First-principles data

With r²SCAN+rVV10, we obtain for an F atom (in F5W; bonded to W, and to Al of the surface; F-W 2.12 Å, F-surface Al 1.83 Å) of reacted WF6 (split into F5W (on Al and Ni) and F (on Al)) on bare NiAl(110) surface (adsorbed at a surface density of 1.08 × 10¹⁴ per cm²) (remark: other products may be lower) a z − z(top heavy atom of the adsorbate-free surface) of 2.1 Å.
With r²SCAN+rVV10, we obtain for a Xe atom (no bond to the surface) of reacted XeF2 (split into Xe (with no bond to the surface), F (on Si) and CH3F (with CH3 from the slab, with no bond to the surface)) on α-cristobalite SiO2(101) with 2.4 OSiMe3 and 2.4 OH per nm² (coverage 0.61 per nm²) (remark: one of several forms of this termination; other products may be lower) a z − z(top heavy atom of the adsorbate-free surface) of -1.1 Å.
With r²SCAN+rVV10, we obtain for a Cl atom (bonded to Si; Cl-Si 2.12 Å) of intact adsorbed SiCl4 on clean (-111) face of HfO2 in the monoclinic phase (adsorbed at a surface density of 0.76 × 10¹⁴ per cm²) (remark: at best metastable, as a reacted form is lower) a z − z(top heavy atom of the adsorbate-free surface) of 3.8 Å.
Calculations on an F atom (bonded to C; F-C 1.38 Å; one of 2 alike) of intact adsorbed hexafluorobutadiene on adsorbate-free Rh(111) (adsorbed at a surface density of 1.01 × 10¹⁴ per cm²) with r²SCAN+rVV10 yield a z − z(top heavy atom of the adsorbate-free surface) of 3.0 Å.
Calculations on an O atom (in C10H10Co2O4; bonded to C; O-C 1.18 Å; one of 2 alike) of reacted dicobalt hexacarbonyl tert-butylacetylene (split into C10H10Co2O4 (on Ir), CO (on Ir and O) and CO2 (with O from the slab, with no bond to the surface)) on Ir(111), with a quarter layer of O in fcc hollows (2×2) (coverage 0.98 per nm²) with r²SCAN+rVV10 (remark: other products may be lower) yield a z − z(top heavy atom of the adsorbate-free surface) of 1.6 Å.
With r²SCAN+rVV10, we obtain for an F atom (bonded to Ta; F-Ta 1.83 Å) of intact adsorbed TaF5 on clean Si(100)-p(2×2) with buckled dimers (adsorbed at a surface density of 0.85 × 10¹⁴ per cm²) (remark: partly dissociated, with a bond stretched by over 18%) a z − z(top heavy atom of the adsorbate-free surface) of 3.2 Å.
Calculations on a C atom (bonded to O and W; C-O 1.15 Å, C-W 2.01 Å; one of 2 alike) of intact adsorbed W(CO)6 on pristine C54 TiSi2(001) (adsorbed at a surface density of 0.64 × 10¹⁴ per cm²) with r²SCAN+rVV10 (remark: the thin slab distorts; the surface is metastable, as it has a lower form; at best metastable, as a reacted form is lower) yield a z − z(top heavy atom of the adsorbate-free surface) of 3.7 Å.
Calculations on a Cl atom (in Cl4Si2; bonded to Si; Cl-Si 2.03 Å; one of 2 alike) of reacted Si2Cl6 (split into Cl4Si2 (on O and Zr) and 2 × Cl (on Zr)) on clean (-111) face of ZrO2 in the monoclinic phase (adsorbed at a surface density of 0.75 × 10¹⁴ per cm²) with r²SCAN+rVV10 (remark: other products may be lower) yield a z − z(top heavy atom of the adsorbate-free surface) of 3.0 Å.
Calculations on an N atom (bonded to 2 C and Sn, and to Si of the surface; N-C 1.46 to 1.47 Å, N-Sn 2.46 Å, N-surface Si 1.86 Å; one of 2 alike) of intact adsorbed Sn(NMe2)4 on pristine CoSi2(111) terminated by a complete Si–Co–Si triple layer (adsorbed at a surface density of 0.91 × 10¹⁴ per cm²) with r²SCAN+rVV10 (remark: partly dissociated, with a bond stretched by over 18%; at best metastable, as a reacted form is lower) yield a z − z(top heavy atom of the adsorbate-free surface) of 1.9 Å.
Calculations on an N atom (in C8H24N4Ta; bonded to 2 C and Ta; N-C 1.44 to 1.46 Å, N-Ta 2.05 Å) of reacted Ta(NMe2)5 (split into C8H24N4Ta (on Ru) and C2H6N (on Ru)) on bare Ru(0001) (coverage 0.99 per nm²) with r²SCAN+rVV10 (remark: other products may be lower) yield a z − z(top heavy atom of the adsorbate-free surface) of 3.1 Å.
With r²SCAN+rVV10, we obtain for an O atom (bonded to C; O-C 1.15 Å; one of 3 alike) of intact adsorbed W(CO)6 on Mo(110) surface with a 1/2 ML (2×1) oxygen overlayer in threefold sites (adsorbed at a surface density of 0.89 × 10¹⁴ per cm²) (remark: at best metastable, as a reacted form is lower) a z − z(top heavy atom of the adsorbate-free surface) of 5.1 Å.
With r²SCAN+rVV10, we obtain for a Cl atom (bonded to Ge; Cl-Ge 2.13 Å; one of 3 alike) of intact adsorbed GeCl4 on amorphous Al2O3 surface with OH at an areal density of 7.2 nm⁻² (adsorbed at a surface density of 0.90 × 10¹⁴ per cm²) (remark: one small patch, and a learned potential made the glass; the surface is metastable, as it has a lower form; a bond of the surface opens) a z − z(top heavy atom of the adsorbate-free surface) of 2.5 Å.
With r²SCAN+rVV10, we obtain for an F atom (in C4F6; bonded to C; F-C 1.35 Å; one of 2 alike) of reacted octafluorocyclobutane (split into C4F6 (on Ti) and 2 × F (on Ti)) on bare TiN(100) surface (adsorbed at a surface density of 0.86 × 10¹⁴ per cm²) (remark: other products may be lower) a z − z(top heavy atom of the adsorbate-free surface) of 4.2 Å.
With r²SCAN+rVV10, we obtain for a C atom (bonded to O and Co; C-O 1.14 Å, C-Co 1.76 Å; one of 5 alike) of intact adsorbed dicobalt hexacarbonyl tert-butylacetylene on bare, unpassivated amorphous InGaZnO4 (adsorbed at a surface density of 0.86 × 10¹⁴ per cm²) (remark: one small patch, and a learned potential made the glass) a z − z(top heavy atom of the adsorbate-free surface) of 2.1 Å.
With r²SCAN+rVV10, we obtain for an N atom (bonded to 2 C and Hf, and to Mg of the surface; N-C 1.46 Å, N-Hf 2.15 Å, N-surface Mg 2.29 Å; one of 2 alike) of intact adsorbed Hf(NMe2)4 on bare MgO(100) surface (adsorbed at a surface density of 0.71 × 10¹⁴ per cm²) a z − z(top heavy atom of the adsorbate-free surface) of 2.4 Å.
Calculations on an F atom (bonded to W, and to Si of the surface; F-W 2.25 Å, F-surface Si 1.68 Å) of intact adsorbed WF6 on clean NiSi(010) (Pnma setting, b the shortest axis) (adsorbed at a surface density of 0.89 × 10¹⁴ per cm²) with r²SCAN+rVV10 (remark: the thin slab distorts; the surface is metastable, as it has a lower form; partly dissociated, with a bond stretched by over 18%; at best metastable, as a reacted form is lower) yield a z − z(top heavy atom of the adsorbate-free surface) of 1.5 Å.
With r²SCAN+rVV10, we obtain for an F atom (bonded to Ta; F-Ta 1.84 Å) of intact adsorbed TaF5 on adsorbate-free Cu(111) (adsorbed at a surface density of 1.14 × 10¹⁴ per cm²) a z − z(top heavy atom of the adsorbate-free surface) of 4.6 Å.
With r²SCAN+rVV10, we obtain for a Zr atom (in C9H17N2Zr; bonded to 2 N and 5 C, and to 2 O of the surface) of the adsorbed product of the step O-H* + ZrCp(NMe2)3 → O-Zr(C5H5)(NMe2)2* + HNMe2 on hydroxylated hexagonal La2O3(0001), with 10.0 OH per nm² (coverage 0.83 per nm²) (remark: one of several forms of this termination; the surface is metastable, as it has a lower form; the product may have lower forms) a z − z(top heavy atom of the adsorbate-free surface) of 1.6 Å.
With r²SCAN+rVV10, we obtain for an O atom (in C4O4W; bonded to C, and to Ru of the surface; O-C 1.19 Å, O-surface Ru 2.29 Å) of reacted W(CO)6 (split into C4O4W (on Al and Ru) and 2 × CO (on Ru)) on bare RuAl(110) surface (adsorbed at a surface density of 1.00 × 10¹⁴ per cm²) (remark: other products may be lower) a z − z(top heavy atom of the adsorbate-free surface) of 2.3 Å.
Calculations on a C atom (bonded to 3 F and C; C-F 1.32 to 1.36 Å, C-C 1.55 Å) of intact adsorbed hexafluoroacetylacetone (enol) on β-Si3N4(0001) with 6.0 NH2 and 6.0 NH per nm² (coverage 0.67 per nm²) with r²SCAN+rVV10 (remark: at best metastable, as a reacted form is lower) yield a z − z(top heavy atom of the adsorbate-free surface) of 2.1 Å.
Calculations on an F atom (bonded to W; F-W 1.87 Å) of intact adsorbed WF6 on bare AlN(10-10) surface (adsorbed at a surface density of 1.08 × 10¹⁴ per cm²) with r²SCAN+rVV10 (remark: partly dissociated, with a bond stretched by over 18%; at best metastable, as a reacted form is lower) yield a z − z(top heavy atom of the adsorbate-free surface) of 3.6 Å.
Calculations on a C atom (in C5MoO5; bonded to O and Mo, and to 3 W of the surface; C-O 1.39 Å, C-Mo 2.22 Å, C-surface W 2.12 to 2.23 Å) of the adsorbed product of the step Mo(CO)6 → Mo(CO)5* + CO* on bare W(110) (coverage 0.88 per nm²) with r²SCAN+rVV10 (remark: the product may have lower forms) yield a z − z(top heavy atom of the adsorbate-free surface) of 1.3 Å.
Calculations on an F atom (bonded to Si of the surface; F-surface Si 1.62 Å; one of 2 alike) of reacted ClF3 (split into Cl (on Si) and 3 × F (on Si)) on (100)-oriented Si0.5Ge0.5 in the 2×1 dimer reconstruction with one chemisorbed H at every dimer atom (adsorbed at a surface density of 0.82 × 10¹⁴ per cm²) with r²SCAN+rVV10 (remark: one random arrangement of the alloy; other products may be lower) yield a z − z(top heavy atom of the adsorbate-free surface) of 0.5 Å.